First-principles data

cleavage of the Si–O bond by aqueous NH₂O⁻ in the Si(OSiH₃)F₂-OSiH₃ cluster model of SiO₂, extra explicit waters: 3, etchant: 1 M, mechanism: associative by LC-ωPBE-D3(BJ)/SMD//B3LYP-D4 (remark: this method missed its lab check) => Gibbs free energy barrier at 25 °C (largest rise from the reactants or any preceding minimum) 67.3 kJ mol⁻¹, log10 k (Eyring, per bond, k in s⁻¹, 25 °C, 1 M etchant) 1.0
amorphous InGaZnO4 (cooled at 270 K/ps), O atom (bonded to 2 In and 1 Ga; 3.34 Å from the defect) at interstitial H (charge -1; as a hydroxyl; nearest metals Zn at 2.4 Å, Ga at 2.4 Å, Ga at 2.5 Å, In at 2.7 Å and Zn at 2.7 Å) by r2SCAN (remark: not checked against measurements; a learned potential made the glass; the structure isn't a minimum in HSE06; it may ionize in a larger cell; metals trap two of the electrons, and in HSE06 such forms are almost never as stable as charge +1; without the cell's charged background, about 0.2 eV higher per unit of positive charge; with the core hole its sign may differ) => O 1s BE shift (initial state only) vs. mean O BE of the defect-free film 0.09 eV, initial-state ΔBE(O 1s) vs. the same atom without the defect 0.01 eV